{"formula": "Be3Zn3TeSe5", "sg": "Cm, #8", "xc": "HSE06", "calculated band gap [eV]": 2.89}